r2SCAN+rVV10 with HSE06 band edges predicts that Nb₃Ge (111) deposited on YOF (0001) (remark: this method failed a lab check: a barrier's change between two metals on one substrate) has an n-SBH of 2.01 eV and a p-SBH of 4.65 eV.